Calculated properties

Task: estimate the r²SCAN result for CaPdAg (space group Pnma, #62).
Answer: net magnetic moment 0.00 μB per atom

Task: estimate the optB86b-vdW result for CaGeI4 (space group Pmma).
Answer: net magnetic moment 0.00 μB per atom

Q: What does r²SCAN give for ZrCu2Be3 (space group R3m)?
A: The net magnetic moment is 0.00 μB per atom.

Task: estimate the r²SCAN result for LiPdH (space group P4/mmm).
Answer: net magnetic moment 0.00 μB per atom

Task: estimate the r²SCAN result for NaCuCO3 (space group P2_1/m, #11).
Answer: net magnetic moment 0.00 μB per atom

Task: estimate the GGA-PBEsol result for RaSrSb (space group I4/mmm, #139).
Answer: net magnetic moment 0.00 μB per atom

Q: What does r²SCAN give for TiP-type hafnium phosphide?
A: The net magnetic moment is 0.00 μB per atom.

Task: estimate the r2SCAN+rVV10 result for TaMoTe4 (space group Pmn2_1, #31).
Answer: net magnetic moment 0.00 μB per atom

Task: estimate the r²SCAN result for Hg6(B3O6)(BO3) (space group R3, #146).
Answer: net magnetic moment 0.00 μB per atom

Q: What does GGA-PBEsol give for PdSb2 (space group Fm-3m)?
A: The net magnetic moment is 0.00 μB per atom.

Q: What does rev-vdW-DF2 give for CdBe2Br6 (space group Pmm2, #25)?
A: The net magnetic moment is 0.00 μB per atom.

Q: What does r²SCAN give for Sr6ZnH12Br2 (space group P-3, #147)?
A: The net magnetic moment is 0.00 μB per atom.

Task: estimate the r2SCAN+rVV10 result for Ca2Si2Br (space group R-3m, #166).
Answer: net magnetic moment 0.00 μB per atom

Q: What does r2SCAN+rVV10 give for LiZnPO4 (space group R3)?
A: The net magnetic moment is 0.00 μB per atom.

Q: What does r²SCAN give for Li3Cu2P2 (space group P3m1, #156)?
A: The net magnetic moment is 0.00 μB per atom.

Task: estimate the r²SCAN result for SrNi4Si (space group P-6m2, #187).
Answer: net magnetic moment 0.00 μB per atom